[PET-MAD-S 1.6 (machine-learned potential)] beta-MoB (Cmcm), +1.6% uniaxial strain along [010]: E_strained − E_unstrained = 2.595 meV/atom, uniaxial normal stress (compression negative) = 4.862 GPa
[MACE-MPA-0 (machine-learned potential)] hexagonal Pt2Si, applied [0001]–[1-100] shear of +3.38%: E_strained − E_unstrained = 3.159 meV/atom, shear stress τ = 1.997 GPa
[MACE-MPA-0 (machine-learned potential)] monoclinic In6Al3GaP10 (Pm, #6), (100) in-plane biaxial strain of -4.5%: E_strained − E_unstrained = 47.89 meV/atom, average in-plane stress (tensile positive) = -7.177 GPa
[CHGNet 0.3.0 (machine-learned potential)] CrWN2 (Cm), -1.5% biaxial strain in the (001) plane: E_strained − E_unstrained = 2.527 meV/atom, average in-plane stress (tensile positive) = -3.073 GPa
[SevenNet-0 (machine-learned potential)] orthorhombic BaAg2MnS4 (I222, #23), applied [001]–[100] shear of +0.75% (remark: doubtful: it relaxed to a cell whose proportions differ from the given one's by over 8%): E_strained − E_unstrained = 0.040 meV/atom, shear stress τ = 0.073 GPa
[r2SCAN meta-GGA] trigonal Ge2Sn4Se5Te (P3m1, #156), applied [1-100]–[11-20] shear of +4.5%: E_strained − E_unstrained = 5.128 meV/atom, shear stress τ = 1.326 GPa
[rSCAN] elpasolite Cs2NaYBr6, (001) in-plane biaxial strain of +1.6%, no out-of-plane cell relaxation: E_strained − E_unstrained = 2.214 meV/atom, average in-plane stress (tensile positive) = 0.641 GPa
[DFT (PBEsol)] ZnWO4 (P2/c), -1% biaxial strain in the (010) plane: E_strained − E_unstrained = 1.926 meV/atom, average in-plane stress (tensile positive) = -2.598 GPa